First-principles data

Formula, Symmetry, Method, Remark, Result, expt.
La2MgPd2, No. 127, DFT-PBE, -, net moment 0.00 μB/atom, -
rutile SnO2, P42/mnm, DFT-r2SCAN, -, density 6.90 g/cm³; cohesive energy 4.85 eV/atom, "density 6.8 g/cm³ (cassiterite (rutile type)), cohesive energy 4.76 eV per atom (heats of formation)"
Zr6SiBi2, No. 189, DFT-PBE, -, density 8.09 g/cm³; energy above competing phases -45 meV/atom; cohesive energy 5.73 eV/atom; states at Fermi level 0.45 per eV per atom, -
KPdCrF6, No. 163, r2SCAN+U, the magnetic order is undecided, net moment 0.11 μB/atom, -
Tb5OsIr, No. 9, DFT-r2SCAN, -, energy of formation -0.52 eV/atom, -
LiAlVO4, Imma, DFT-r2SCAN, -, density 3.71 g/cm³; energy above competing phases 69 meV/atom; cohesive energy 5.82 eV/atom, -
Y3Mg2N4Cl, No. 166, DFT-r2SCAN, -, energy of formation -1.71 eV/atom, -
Ag2SiF6, No. 164, DFT-r2SCAN, -, density 5.57 g/cm³; energy above competing phases -78 meV/atom; cohesive energy 4.20 eV/atom, -
Cu2ZrBr6, P-3, optB86b-vdW, -, calculated band gap of a free layer 1.30 eV, -
Cs2V2HF5, No. 63, r2SCAN+U, -, volume 16.5 Å³/atom, -
Re3Be2Si4, No. 70, DFT-PBE, -, density 10.30 g/cm³; energy above competing phases 21 meV/atom; cohesive energy 5.82 eV/atom; states at Fermi level 0.64 per eV per atom, -
CsGaSnTe4, No. 125, r2SCAN+rVV10, -, volume 42.1 Å³/atom, -
CsNa2FeAs2, No. 12, DFT-r2SCAN, -, density 3.92 g/cm³; energy above competing phases 44 meV/atom; cohesive energy 2.65 eV/atom, -
NaB2CN, No. 51, DFT-HSE06, -, calculated band gap 2.39 eV, -
LiScTiO4, No. 74, DFT-r2SCAN, -, net moment 0.00 μB/atom, -
CaAl2S4, Pc, r2SCAN+rVV10, -, net moment 0.00 μB/atom, -